Formula & Theory & Shortest bond from adsorbate Mo to surface Mo [Å] & Nearest-neighbour C_ads–Mo_surf distance [Å] & Nearest-neighbour H_ads–Mo_surf distance [Å] & Nearest-neighbour F_ads–Mo_surf distance [Å] & Length of the Mo–C bond in the adsorbed state [Å] & Length of the C–H bond in the adsorbed state [Å] \\
\hline
Mo(C2H5)F2 adsorbed on Mo(110) & rev-vdW-DF2 & 2.47 & 2.35 & 1.97 & 2.08 & 2.21 & 1.17 \\